Compound; Space group; System; Functional; Remark; Result
ZnNiP2O7; P-1; -; r²SCAN+U; -; cV(298 K) 0.602 J/(g K)
Pr2Ta2O7Cl2; C2/m; -; DFT-r2SCAN; -; "average on-site harmonic force constant for praseodymium 202 N/m; average on-site harmonic force constant for tantalum 506 N/m; average on-site harmonic force constant for oxygen 213 N/m; average on-site harmonic force constant for chlorine 83 N/m"
Zn2CrV3O8; R-3; -; r²SCAN+U; -; "maximum phonon frequency 700 1/cm; average phonon frequency 383 1/cm; first-moment Debye temperature 735 K; max. phononic bandgap width 12 1/cm; vibrational zero-point energy 71.2 meV/atom; cV(298 K) 0.560 J/(g K)"
FeU2S5; C2/c; -; DFT-r2SCAN; -; "S rms displacement from equilibrium along a, ⟨u_a²⟩^(1/2), at 298 K 0.085 Å; S rms displacement from equilibrium along b, ⟨u_b²⟩^(1/2), at 298 K 0.092 Å; √⟨u_c²⟩ of S at 298 K 0.088 Å"
MnP2O7; P-1; 300 K; r²SCAN+U; -; "lattice thermal conductivity along the a axis 11 W/(m K); κL,b 7.8 W/(m K); LTC along the c-axis 6.0 W/(m K)"
Na3NpO4(OH)2; Fdd2; -; DFT-r2SCAN; -; "index of refraction for a-polarized light 1.663; nb 1.714; n (E ∥ c) 1.706"
lanthanum diarsenide (LaAs2); P21/c; -; r²SCAN + spin-orbit coupling; The undoped crystal's own electrons and holes change the coefficient by 10 μV/K or more up to 10¹⁸ per cm³ at 300 K, up to 10¹⁹ at 600 K and up to 10²⁰ at 900 K, and the second set's often at heavier doping and lower temperature too. Those values, of which some even have their sign reversed, hang on the gap, and on giving electrons and holes the same relaxation time. r2SCAN usually makes a gap too narrow. HSE06 gives these bands a gap of 0.37 eV; "undoped conductivity σ divided by scattering time τ at 300 K 0.0093 ×10¹⁸ per Ω m s; undoped conductivity σ divided by scattering time τ at 600 K 0.41 ×10¹⁸ per Ω m s; undoped conductivity σ divided by scattering time τ at 900 K 1.8 ×10¹⁸ per Ω m s"
chalcopyrite InAlAs2; -; electrons in the conduction band; r²SCAN + spin-orbit coupling; -; "S at carrier concentration 1e+18 cm⁻³ and T = 600 K -281 uV/K; S at carrier concentration 1e+19 cm⁻³ and T = 600 K -119 uV/K; S at carrier concentration 1e+20 cm⁻³ and T = 600 K -108 uV/K"
Al2(Se2O5)(SeO3)2; Pc; -; DFT-r2SCAN; -; "average on-site harmonic force constant for aluminum 295 N/m; average on-site harmonic force constant for selenium 534 N/m; average on-site harmonic force constant for oxygen 265 N/m"
K2P3; Fmmm; -; r²SCAN + spin-orbit coupling; The undoped crystal's own electrons and holes change the coefficient by 10 μV/K or more up to 10¹⁸ per cm³ at 900 K, and the second set's often at heavier doping and lower temperature too. Those values hang on the gap, and on giving electrons and holes the same relaxation time. r2SCAN usually makes a gap too narrow. HSE06 gives these bands a gap of 1.28 eV; "intrinsic thermopower at 600 K with a scattering rate proportional to the density of states -129 uV/K; intrinsic thermopower at 900 K with a scattering rate proportional to the density of states -13 uV/K"
ThCu2P2; P-3m1; 600 K; DFT-r2SCAN; -; "lattice thermal conductivity along the a axis 4.0 W/(m K); κL,b 4.0 W/(m K); LTC along the c-axis 2.1 W/(m K)"
calcium hexafluoroarsenate (Ca(AsF6)2); I-42d; -; DFT-r2SCAN; -; "Kurtz–Perry effective second-harmonic generation coefficient dKP 0.01 pm/V; maximum SHG coefficient d for parallel pump and harmonic polarizations 0.01 pm/V; Miller's delta 0.016 pm/V"